Calculated properties

With PBEsol on HSE06 geometries, we obtain for a N-for-O substitution next to a N-for-O substitution in cubic yttrium sesquioxide (charge +1, spin 1/2, about C2 symmetry, nucleus: Y with 5 O at 2.23 to 2.30 Å and 1 N at 2.46 Å, 2.46 Å from the atom with the most spin, mean of 4 alike) (remark: the isotropic part lacks core polarization) an isotropic HFCC of ⁸⁹Y of -23.3 MHz and an anisotropic ⁸⁹Y hyperfine parameter b (A∥ = a + 2b) of -2.66 MHz.